{"formula": "InN", "sg": "F-43m", "expt.": "InN (wurtzite, P63mc): bulk modulus = 125.5 GPa (X-ray diffraction)", "xc": "DFT (PBE)", "bulk modulus [GPa]": 121}
{"formula": "alpha-alane (AlH3)", "case": "at a pressure of 6 GPa", "expt.": "AlH3 (R-3c) at ambient pressure: bulk modulus = 40 GPa", "xc": "DFT (PBEsol)", "bulk modulus [GPa]": 66}